compound & symmetry & case & method & remark & result \\
\hline
NiIrO₄ & Cmmm & (110)-oriented surface, outermost layer half a layer of Ni, subsurface O & r2SCAN & - & outward shift δz of outer Ni atoms with respect to mid-slab -0.42 Å \\
Ca₅ZnO₆ & C2/m & missing Ca atom, Wyckoff position 2a (0, 0, 0) & r2SCAN with HSE06 band edges & further charges may be stable & number of unpaired electrons in the +2 charge state 0.00; number of unpaired electrons in the -1 charge state 1; number of unpaired electrons in the -2 charge state 0.00 \\